rhombohedral strontium hafnium oxide (Sr4HfO6) (R-3c) by r2SCAN meta-GGA -> modulus of rigidity (G) 52 GPa, Young modulus 132 GPa
Tl23Cu8TcBr48 (P-1) by r²SCAN+U+rVV10 -> modulus of rigidity (G) 8 GPa, Young modulus 23 GPa
monoclinic Bi2MoO5Cl2 (C2/m) by r²SCAN+rVV10 -> modulus of rigidity (G) 27 GPa, Young modulus 68 GPa
cubic intermetallic VW (Pm-3m) by r2SCAN meta-GGA -> modulus of rigidity (G) 61 GPa, Young modulus 169 GPa
BaY2Te4 (Pnma) by r²SCAN+rVV10 -> modulus of rigidity (G) 23 GPa, Young modulus 58 GPa
monoclinic platinum silver gallium boride (Pt10Ag7GaB2) (Cm) by r2SCAN meta-GGA -> modulus of rigidity (G) 46 GPa, Young modulus 126 GPa
tetragonal intermetallic IrCu2Zn5 (P4/mmm) by r2SCAN meta-GGA -> modulus of rigidity (G) 42 GPa, Young modulus 114 GPa
orthorhombic nickel copper zinc germanide (Ni2Cu2Zn3Ge) (Pmmn) by r²SCAN+rVV10 -> modulus of rigidity (G) 55 GPa, Young modulus 147 GPa
Hf2Zr2NbC4N (P63/mmc) by r2SCAN meta-GGA -> modulus of rigidity (G) 186 GPa, Young modulus 449 GPa
rhombohedral bismuth copper oxide (BiCuO3) (R3c) by r2SCAN meta-GGA -> modulus of rigidity (G) 61 GPa, Young modulus 159 GPa
triclinic sodium tin oxide (Na8Sn4O11) (P1) by r2SCAN meta-GGA -> modulus of rigidity (G) 49 GPa, Young modulus 122 GPa
rhombohedral PaB2C (R-3m) by r2SCAN meta-GGA -> modulus of rigidity (G) 136 GPa, Young modulus 335 GPa
trigonal Al5GeSe4 (P-3m1) by r2SCAN meta-GGA -> modulus of rigidity (G) 13 GPa, Young modulus 32 GPa
Cu15Mg6Cd4Sb5O30 (P-1) by r²SCAN+rVV10 -> modulus of rigidity (G) 43 GPa, Young modulus 113 GPa
Ba2CaPd3O6 (Fmmm) by r²SCAN+rVV10 -> modulus of rigidity (G) 30 GPa, Young modulus 80 GPa
rhombohedral Zr4C3O2 (R-3m) by r2SCAN meta-GGA -> modulus of rigidity (G) 134 GPa, Young modulus 334 GPa
monoclinic intermetallic FePtGa2 (P2_1) by r2SCAN meta-GGA -> modulus of rigidity (G) 46 GPa, Young modulus 124 GPa
orthorhombic palladium indium antimonide (PdInSb) (Cmce) by r2SCAN meta-GGA -> modulus of rigidity (G) 28 GPa, Young modulus 76 GPa
rankinite (tricalcium disilicate) by r2SCAN meta-GGA -> modulus of rigidity (G) 48 GPa, Young modulus 123 GPa
tetragonal cesium phosphide (Cs3P7) (P4_1) by r2SCAN meta-GGA -> modulus of rigidity (G) 5 GPa, Young modulus 14 GPa
monoclinic HgIn4Te2Se (P2/m) by r²SCAN+rVV10 -> modulus of rigidity (G) 15 GPa, Young modulus 41 GPa
Na2Sr3LaCuZn4Si5 (P63mc) by r²SCAN+rVV10 -> modulus of rigidity (G) 41 GPa, Young modulus 96 GPa
monoclinic NiSnSi2O6 (C2/c) by r²SCAN+U -> modulus of rigidity (G) 56 GPa, Young modulus 146 GPa
trigonal manganese beryllium phosphide (MnBe2P2) (P-3m1) by r2SCAN meta-GGA -> modulus of rigidity (G) 58 GPa, Young modulus 144 GPa
orthorhombic lead gallium oxide (PbGa2O4) (Ama2) by r2SCAN meta-GGA -> modulus of rigidity (G) 34 GPa, Young modulus 88 GPa
monoclinic ordered Cd0.5Zn0.5BeO2 (Pc) by r2SCAN meta-GGA -> modulus of rigidity (G) 72 GPa, Young modulus 188 GPa
Bi2P3N7 (P-421m) by r2SCAN meta-GGA -> modulus of rigidity (G) 98 GPa, Young modulus 239 GPa
rhombohedral BaZn2(AsO4)2 (R-3) by r2SCAN meta-GGA -> modulus of rigidity (G) 39 GPa, Young modulus 98 GPa
monoclinic CuGaSiTe2Se2 (C2) by r²SCAN+rVV10 -> modulus of rigidity (G) 25 GPa, Young modulus 64 GPa
monoclinic Fe2Si2O7 (C2/m) by r²SCAN+U -> modulus of rigidity (G) 76 GPa, Young modulus 201 GPa
cubic molybdenum nickel boride (Mo3Ni20B6) (Fm-3m) by DFT (PBEsol) -> modulus of rigidity (G) 106 GPa, Young modulus 281 GPa
trigonal Si2O(BO3)2 (P321) by r2SCAN meta-GGA -> modulus of rigidity (G) 14 GPa, Young modulus 30 GPa